Simulation summary

Q: What does r²SCAN give for Ti2FeIr2AgAl2 (P-4m2)?
A: The average volume per atom is 14.3 A^3/atom.

Task: estimate the r²SCAN+rVV10 result for La4 N2 Sb3 Sr2 (I4/mmm, #139) (remark: metallic, and in good metals electrons carry most of the heat).
Answer: B/G 1.85, longitudinal wave velocity 4.22 km/s, transverse sound velocity 2.36 km/s, average sound velocity 2.63 km/s, TD 253 K and amorphous limit of the lattice thermal conductivity 0.52 W/(m·K)

Q: What does r²SCAN+rVV10 shifted to the HSE06 gap give for CsCaTmBr6 (P312) (remark: 4f levels left out)?
A: The energy at which direct absorption first reaches 1 per micrometre is 6.14 eV, the computed absorption edge offset above Eg is 0.05 eV, the energy at which direct absorption first reaches 10 per micrometre is 6.24 eV, the α_direct at λ = 589 nm is 0.00 per μm and the ideal solar conversion efficiency of a 0.5 micron thick PV cell without phonon-assisted absorption is 0.0 %.

Task: estimate the r²SCAN result for Ga1 Pd4 Si1 (Pnma, #62).
Answer: shortest Pd–Si bond length 2.41 Å and shortest Pd–Ga bond length 2.45 Å

Q: What does r²SCAN give for Cr1 Pt2 Rh9 (P4/mmm, #123)?
A: The formation enthalpy is -0.07 eV/atom.

Q: What does r²SCAN give for ZrTi5 (C2/c)?
A: The magnetisation μ0M is 0.045 T and the spin polarization at the Fermi level is -20 %.

Task: estimate the r²SCAN result for Mg1 Pd3 Ti2 (P4/mmm, #123).
Answer: DOS at the Fermi level 0.71 per eV per atom

Q: What does r²SCAN give for Al4 La2 Mg1 Pt3 (P4̄m2, #115)?
A: The average Bader volume per La atom is 22.0 Å³, the average Bader volume per Mg atom is 6.7 Å³, the average Bader volume per Pt atom is 35.0 Å³ and the average Bader volume per Al atom is 11.7 Å³.